Compound & Symmetry & Functional & Bulk modulus [GPa] \\
\hline
BaLaNiS3 & Cmcm & r2SCAN+rVV10 & 53 \\
ScZr$_2$Pt$_9$ & No. 123 & DFT-r2SCAN & 234 \\
Hf$_2$Co$_{12}$Si$_7$ & No. 174 & DFT-r2SCAN & 214 \\
VRh$_6$Al & No. 123 & DFT-r2SCAN & 260 \\
Ba$_3$In$_3$Ga$_2$ & No. 194 & DFT-r2SCAN & 35 \\
CaAg2SnS4 & I-42m & r2SCAN+rVV10 & 49 \\
Ni4ZnIn & C2/m & DFT-r2SCAN & 169 \\
Y4IrSeS2 & P2/m & DFT-r2SCAN & 78 \\
HfZrRh4Zn2 & P4/mmm & DFT-r2SCAN & 196 \\
Sr$_2$Ru$_7$B$_8$ & No. 84 & DFT-r2SCAN & 205 \\
Ti$_3$WB$_4$ & No. 6 & DFT-r2SCAN & 253 \\
NbPtGa$_2$ & No. 123 & DFT-r2SCAN & 177 \\
SrPt$_2$Cu$_3$ & No. 191 & DFT-r2SCAN & 123 \\
Sr$_3$Ir$_7$Zn$_2$ & No. 166 & DFT-r2SCAN & 161 \\
Zr2AuGa3 & Cm & DFT-r2SCAN & 130 \\
LiAgV$_2$O$_4$F$_4$ & No. 13 & DFT-r2SCAN & 65 \\